DFT results

formula & symmetry & theory & highest Γ-point phonon frequency without LO-TO splitting (HSE06) [cm^-1] & lowest zone-center optical phonon frequency (HSE06, imaginary shown as negative) [cm^-1] & minimum phonon frequency over cell-doubling q-points from HSE06 (negative values denote imaginary frequencies) [cm^-1] & maximum phonon frequency (HSE06) [cm^-1] \\
\hline
Rb3FeO3 & C2/m, #12 & harmonic phonons in HSE06 (as a correction to r²SCAN's, with PBEsol+U's Born charges) & 641 & 41 & -9 & 651 \\